Simulation summary

* monoclinic Pb2Se5 (401) surface (C2): r2SCAN+rVV10 surface energy 0.41 J/m²